| Crystal | Space group | Case | Functional | Remark | Result |
|---|---|---|---|---|---|
| Sr<sub>2</sub>Ir<sub>2</sub>Al<sub>7</sub>Cd | P2/m, No. 10 | - | hybrid DFT (HSE06) | - | N(E) within ~0.4 eV of E<sub>F</sub> 0.301 states/eV per atom |
| AgAu<sub>5</sub>In<sub>4</sub>Sb<sub>4</sub> | P-1, No. 2 | - | DFT (LDA) | - | N(E) within ~0.4 eV of E<sub>F</sub> 0.379 states/eV per atom |
| LaY<sub>5</sub>As<sub>6</sub> | C2/m, No. 12 | biaxially strained by +1% in the (010) plane | DFT (PBEsol) | - | N(E) within ~0.4 eV of E<sub>F</sub> 0.138 states/eV per atom; strain energy 2.283 meV/atom; mean in-plane stress σ<sub>∥</sub> (positive = tensile) 1.514 GPa |
| ZrTiWTe<sub>6</sub> | P-31m, No. 162 | - | hybrid DFT (HSE06) | - | N(E) within ~0.4 eV of E<sub>F</sub> 0.334 states/eV per atom |
| TcPdO4 | P21/c | +1.5% biaxial strain in the (001) plane | TASK | - | N(E) within ~0.4 eV of E<sub>F</sub> 0.496 states/eV per atom |
| GeIn<sub>4</sub>STe<sub>6</sub> | P-3m1, No. 164 | constrained to the GeSb<sub>4</sub>STe<sub>6</sub> lattice | r2SCAN+rVV10 | - | N(E) within ~0.4 eV of E<sub>F</sub> 0.237 states/eV per atom |
| ordered Sn<sub>3.5</sub>Si<sub>0.5</sub>Pb<sub>3</sub> | R3m, No. 160 | - | N12 | - | N(E) within ~0.4 eV of E<sub>F</sub> 0.228 states/eV per atom |
| MnCoSn | Cmcm, No. 63 | - | hybrid DFT (HSE06) | doubtful: it relaxed to a cell whose proportions differ from the given one's by over 8% | N(E) within ~0.4 eV of E<sub>F</sub> 0.322 states/eV per atom; near-E<sub>F</sub> spin polarization -16.91 %; highest spin moment of any atom 4.210 μB |
| PbGe<sub>14</sub>Si | P3m1, No. 156 | 2 GPa | DFT (r2SCAN) | - | N(E) within ~0.4 eV of E<sub>F</sub> 0.099 states/eV per atom |
| Nb4MoSi3C8 | P3m1 | +0.8% biaxial strain in the (0001) plane | DFT (PBEsol) | doubtful: the average over energy may be far from the value at the Fermi level itself, and can even change the other way | N(E) within ~0.4 eV of E<sub>F</sub> 0.459 states/eV per atom |
| NbMoWPt2Si6 | P1 | - | DFT (r2SCAN) | doubtful: the average over energy may be far from the value at the Fermi level itself, and can even change the other way | N(E) within ~0.4 eV of E<sub>F</sub> 0.433 states/eV per atom |
| Sr<sub>3</sub>LiPd<sub>3</sub> | Cmcm, No. 63 | [010]–[100] shear strain: +3.6% | DFT (LDA) | - | N(E) within ~0.4 eV of E<sub>F</sub> 0.417 states/eV per atom |
| AuZnAs | P4/nmm, No. 129 | - | SCAN+rVV10 | doubtful | N(E) within ~0.4 eV of E<sub>F</sub> 0.392 states/eV per atom |
| C12H12Cl4AuN2 | P-1, triclinic | - | DFT (r2SCAN) | doubtful: a missing or small moment may come from starting with too little spin, or none | N(E) within ~0.4 eV of E<sub>F</sub> 0.123 states/eV per atom |
| ZrMn<sub>6</sub>GaPb<sub>5</sub> | P-6m2, No. 187 | - | DFT (PBEsol) | not the ground state | N(E) within ~0.4 eV of E<sub>F</sub> 0.645 states/eV per atom; near-E<sub>F</sub> spin polarization -8.68 %; highest spin moment of any atom 2.436 μB |
| Ni<sub>4</sub>Sn<sub>3</sub>Sb | C2/m, No. 12 | - | optPBE-vdW | - | N(E) within ~0.4 eV of E<sub>F</sub> 0.483 states/eV per atom |
| In<sub>4</sub>Sn<sub>4</sub>SbAs<sub>3</sub> | P-43m, No. 215 | - | DFT (PBEsol) | doubtful | N(E) within ~0.4 eV of E<sub>F</sub> 0.334 states/eV per atom |
| Nb4Mn4Ni4Al3Ga | P-43m | - | TM | doubtful: the cell isn't fully relaxed | N(E) within ~0.4 eV of E<sub>F</sub> 0.792 states/eV per atom |
| Mn<sub>8</sub>V<sub>3</sub>CrIr<sub>4</sub> | Pm-3m, No. 221 | constrained to the Ti<sub>8</sub>V<sub>3</sub>CrIr<sub>4</sub> lattice | DFT (r2SCAN) | doubtful | N(E) within ~0.4 eV of E<sub>F</sub> 0.836 states/eV per atom; near-E<sub>F</sub> spin polarization 10.49 %; highest spin moment of any atom 3.628 μB |
| Zr<sub>2</sub>TiCrS<sub>8</sub> | P-3m1, No. 164 | - | rev-vdW-DF2 | - | N(E) within ~0.4 eV of E<sub>F</sub> 0.328 states/eV per atom; near-E<sub>F</sub> spin polarization 46.42 %; highest spin moment of any atom 2.480 μB |
| ZrTi3Se8 | R-3m | - | r2SCAN+D3(BJ) | - | N(E) within ~0.4 eV of E<sub>F</sub> 0.215 states/eV per atom; Hill shear modulus 17.45 GPa; E<sub>VRH</sub> 45.01 GPa; elastic constant C<sub>11</sub> 115.1 GPa; elastic constant C<sub>12</sub> 25.82 GPa; elastic constant C<sub>13</sub> 10.72 GPa |
| Cu2Mn2TeO6 | C2/m | - | DFT (r2SCAN) | not the ground state | N(E) within ~0.4 eV of E<sub>F</sub> 0.149 states/eV per atom; near-E<sub>F</sub> spin polarization 77.02 % |
| Zr3WSe8 | R-3m | - | rVV10+SOC | - | N(E) within ~0.4 eV of E<sub>F</sub> 0.456 states/eV per atom |
| HfFe<sub>4</sub>Al<sub>8</sub> | I4/mmm, No. 139 | 7.5 GPa | DFT (LDA) | - | N(E) within ~0.4 eV of E<sub>F</sub> 0.560 states/eV per atom; near-E<sub>F</sub> spin polarization -4.89 %; highest spin moment of any atom 1.045 μB; spin-orbit-induced magnetic anisotropy energy (positive for an easy axis) -0.129 meV/atom; K<sub>u</sub> -1.631 MJ/m³; local orbital moment on the most magnetic species 0.024 μB |
| MoPt<sub>3</sub>S<sub>8</sub> | C2/m, No. 12 | constrained to the MoPt<sub>3</sub>Se<sub>8</sub> lattice | rev-vdW-DF2 | doubtful: the average over energy may be far from the value at the Fermi level itself, and can even change the other way | N(E) within ~0.4 eV of E<sub>F</sub> 0.380 states/eV per atom |
| Mn<sub>2</sub>Cu<sub>9</sub>Sb | P4/mmm, No. 123 | 3 GPa | DFT (r2SCAN) | - | N(E) within ~0.4 eV of E<sub>F</sub> 0.340 states/eV per atom; near-E<sub>F</sub> spin polarization -27.43 %; highest spin moment of any atom 3.948 μB |
| HfZrTiNi<sub>4</sub>As<sub>3</sub>P | Pm, No. 6 | biaxially strained by +2% in the (001) plane | DFT (PBEsol) | doubtful: the average over energy may be far from the value at the Fermi level itself, and can even change the other way | N(E) within ~0.4 eV of E<sub>F</sub> 0.424 states/eV per atom |
| Sc<sub>7</sub>BiO<sub>4</sub>Se<sub>8</sub> | I4mm, No. 107 | constrained to the Sc<sub>7</sub>BiO<sub>4</sub>S<sub>8</sub> lattice | DFT (PBEsol) | doubtful: the average over energy may be far from the value at the Fermi level itself, and can even change the other way | N(E) within ~0.4 eV of E<sub>F</sub> 0.231 states/eV per atom |
| CoNi<sub>3</sub>Si<sub>4</sub> | Pmc2<sub>1</sub>, No. 26 | biaxially strained by -3% in the (001) plane | DFT (LDA) | - | N(E) within ~0.4 eV of E<sub>F</sub> 0.281 states/eV per atom |
| Y<sub>2</sub>ScFe<sub>9</sub> | R-3m, No. 166 | - | DFT (r2SCAN) | - | N(E) within ~0.4 eV of E<sub>F</sub> 0.830 states/eV per atom; near-E<sub>F</sub> spin polarization -62.74 %; highest spin moment of any atom 2.632 μB |
| Sc12AlSn3 | P4/mmm | - | BEEF-vdW | - | N(E) within ~0.4 eV of E<sub>F</sub> 1.540 states/eV per atom |
| CdGeTeO<sub>6</sub> | P-31m, No. 162 | biaxially strained by -1.5% in the (0001) plane | rev-vdW-DF2 | - | N(E) within ~0.4 eV of E<sub>F</sub> 0.576 states/eV per atom; strain energy 5.866 meV/atom; mean in-plane stress σ<sub>∥</sub> (positive = tensile) -4.705 GPa |